First-principles data

Ge3Se2O4 (P1) by DFT-r2SCAN => volume per atom 18 Å3/atom
Hf4Zr2VSb2 (Amm2) by OFR2 => volume per atom 21 Å3/atom